Simulation summary

compound; symmetry; case; method; remark; γ_surf [J/m²]
KLuO2(11-20); R-3m, no. 166; 6.7 Å slab; DFT-PBEsol; -; 1.14
La3NiSi3(010); Imm2, no. 44; 8.7 Å slab; DFT-HSE06; doubtful: it includes the strain energy of another functional's geometry; 1.37
FrVTe2(001); C2/c, no. 15; 11.3 Å slab; DFT-PBEsol; -; 0.43
Sc2Ru3Al(100); Cmmm, no. 65; 6.5 Å slab; PET-MAD-S 1.6 (machine-learned potential); -; 2.31
Sc2SbS; Pnma; (001) surface, 13.1 Å film; DFT-PBEsol; -; 1.51
Ba2Pt4InSn(10-10); P-3m1, no. 164; 12.0 Å slab; r2SCAN+SOC; -; 1.21
CsBr3(11-20); R-3m, no. 166; 6.4 Å slab; DFT (LDA); doubtful: it includes the strain energy of another functional's geometry; 0.13
CrNi5Zn4(110); P4/mmm, no. 123; 5.5 Å slab; HSEsol; doubtful: it includes the strain energy of another functional's geometry; 1.41
Mn3ReO6; P21/c; (010) surface, 5.2 Å film; DFT-PBEsol; not the ground state; 0.89
TiGeO4(100); I-4m2, no. 119; 7.4 Å slab; DFT-HSE06; -; 0.80
Na2SrCoO4(100); I-4, no. 82; 14.2 Å slab; PET-OMat-S+D3(BJ) (machine-learned potential); -; 0.94
Sr2TaO4(100); I4/mmm, no. 139; 6.0 Å slab; DFT-r2SCAN; -; 1.07
Y2Ge3N4O3(100); P-421m, no. 113; 7.8 Å slab; HSEsol; doubtful: it includes the strain energy of another functional's geometry; 2.11
PdNi2Sn4(110); C2/m, no. 12; 3.9 Å slab; DFT-HSE06; doubtful: it includes the strain energy of another functional's geometry; 1.07
SrLaCu2As2(11-20); P-3m1, no. 164; 6.2 Å slab; PET-MAD-S 1.6 (machine-learned potential); -; 1.09
Sc2TiO5(001); Cmcm, no. 63; 10.0 Å slab; DFT-HSE06; -; 1.00
Pd2AuIn2(100); P4/mbm, no. 127; 3.7 Å slab; DFT-r2SCAN; -; 1.14
SrCaAuZn; Amm2; (010) surface, 4.3 Å film; PBEsol+D3; doubtful: it includes the strain energy of another functional's geometry; 0.92
PuRu(110); Pm-3m, no. 221; 7.0 Å slab; PET-OMat-S (machine-learned potential); -; 1.00
Ga8Sn; I4/mmm; (100) surface, 8.7 Å film; DFT (LDA); -; 0.59
Sc3MnAl3Si2; P-62m; (10-10) surface, 22.8 Å film; DFT-r2SCAN; not the ground state; 1.52
BaPdO3(010); C2/m, no. 12; 11.3 Å slab; HISS; doubtful: it includes the strain energy of another functional's geometry; 0.76
HfSnS2(10-10); R-3m, no. 166; 10.0 Å slab; DFT-r2SCAN; -; 0.91
Cu3Al5(100); C2/m, no. 12; 9.2 Å slab; MS-PBEl; doubtful: it includes the strain energy of another functional's geometry; 1.09
Nb3Ru4Al(110); P4/mmm, no. 123; 8.7 Å slab; PET-MAD-S 1.6 (machine-learned potential); -; 2.26
Ti2In5; P4/mbm; (100) surface, 9.9 Å film; DFT (LDA); doubtful: it includes the strain energy of another functional's geometry; 1.40
ScCrO3; Pnma; (001) surface, 7.5 Å film; DFT-r2SCAN; not the ground state; 1.91
FeCoZn(110); I4mm, no. 107; 10.1 Å slab; TM; doubtful: it includes the strain energy of another functional's geometry; 2.23
Sc4InC2S(11-20); P-6m2, no. 187; 6.7 Å slab; DFT-r2SCAN; -; 1.53
TaNbMoMn(110); P4mm, no. 99; 6.6 Å slab; r2SCAN+rVV10; doubtful: the cells may be in different spin or electronic states, so their differences needn't come from the stated change; 2.80
Ti3Nb3GeSi2(10-10); P-62m, no. 189; 17.7 Å slab; MACE-MPA-0 (machine-learned potential); -; 2.39
V8W(101); I4/mmm, no. 139; 8.5 Å slab; DFT-r2SCAN; -; 2.86